DFT results

compound & system & functional & remark & transition level above valence band of 4H-SiC (-1/-2) [eV] \\
\hline
C_Si defect near the polar-face SiO2/4H-SiC interface & 1.3 Å into the amorphous SiO2 from interface 2, the C face, (000-1), of 4H-SiC against SiO2, at a site bonded to 4 O & TASK & one site in one model; a metastable level in HSE06; includes a wider rearrangement of the stack; involves a charge that breaks a bond of the interface's own; the same calculation in HSE06 missed its lab check & 2.20 \\